First-principles data

Q: What does r²SCAN give for Ge substituting for Sn in Pb4SnSeTe4 [R-3m] (1 in 4)?
A: The unit-cell parameter a is 4.532 Å, the c is 55.55 Å, the ⟨d_NN⟩ (dopant site, 6-fold coordination) is 3.079 Å and the atomic volume change ΔΩ/Ω_0 is -0.869 %.

Task: estimate the PBEsol+DMFT result for a neutral Ru_Ta center in TaMnRuGa [#216] (supercell of 32 atoms).
Answer: maximum dynamically screened moment of a d shell in the paramagnetic state 1.314 μ_B and largest instantaneous d-electron local moment 2.319 μ_B

Task: estimate the DFT-LDA result for an ultrathin sheet of chromium disulfide (CrS2) [#160] (1L).
Answer: valence band maximum below the vacuum level 6.05 eV

Q: What does BEEF-vdW give for the (10-11) surface of Ru4Ir [R-3m] (9.2 Å film)?
A: The DOS within ~0.2 eV of E_F is 1.332 states/eV per atom.

Q: What does SCAN+rVV10 give for Pt12PdIn3 [#123]?
A: The DOS within ~0.4 eV of E_F is 0.788 states/eV per atom.

Q: What does r²SCAN+D4 give for Ba2AuN2 [#15]?
A: The cell volume per atom is 24.5 Å^3/atom.

Task: estimate the r²SCAN result for PtPdAgB (11-20) [#160] (film thickness 6.1 Å) (remark: doubtful).
Answer: DOS within ~0.2 eV of E_F 0.247 states/eV per atom

Task: estimate the GGA-PBEsol result for a neutral Se_i center in Ag3VSe4 [#215] (relative to the pure elements, supercell of 32 atoms).
Answer: formation enthalpy 1.21 eV